Simulation summary

Formula & Symmetry & Case & Method & Remark & E_f [eV per atom] & experimental value \\
\hline
tin(IV) oxide & P3_221 & - & RPBE+D3 & - & -1.28 & SnO2 (P42/mnm): formation enthalpy = -579 kJ/mol (298 K) \\
Cu2ZnPbS4 & I-4 & - & GGA-PBE & - & -0.37 & - \\
TaNb4N5 & C2/m & - & MACE-MPA-0 (machine-learned potential) & - & -0.95 & - \\
RhPtTi2 & P4/mmm & - & SevenNet-l3i5 (machine-learned potential) & - & -0.83 & - \\
Si2GeSb4 & P2_1/m & - & GGA-PBEsol & - & 0.35 & - \\
GeAsSe & - & sheet & revPBE & doubtful: it includes the strain energy of another functional's geometry & -0.19 & - \\
ScIn2N3 & P3m1 & - & LDA & - & -0.80 & - \\
Hf2ZrTiN4 & Cmmm & - & LDA & doubtful: it includes the strain energy of another functional's geometry & -2.42 & - \\